First-principles data

Ir(111) with subsurface interstitial S, energetically most favourable site up to 2.15 Å into the slab, at 1.7 S atoms per square nanometre; rev-vdW-DF2 (remark: metastable, as a structure with a displaced host atom lies lower); vibrational frequency of S in the fixed host (lowest of three modes): 223 cm⁻¹; vibrational frequency of S in the fixed host (middle of three modes): 410 cm⁻¹; vibrational frequency of S in the fixed host (highest of three modes): 471 cm⁻¹
S at a subsurface interstitial site of Al-terminated θ-CuAl2(001), 1.4 × 10¹⁴ S atoms/cm², most stable position in the 2.15–5 Å depth range; rev-vdW-DF2; vibrational frequency of S in the fixed host (lowest of three modes): 275 cm⁻¹; vibrational frequency of S in the fixed host (middle of three modes): 289 cm⁻¹; vibrational frequency of S in the fixed host (highest of three modes): 313 cm⁻¹